At the r2SCAN level, In substituting for Ge (next to 2 Ni, 2 Pt and 6 Ti) in Ti3Pt2NiGe3 (Imm2) (1 in 12) shows a lattice constant a of 4.138 Å, a lattice constant b of 12.45 Å, a lattice constant c of 5.891 Å, a mean distance from the doped site to its 10 nearest neighbours of 2.811 Å and a change in volume per atom of 1.278 %.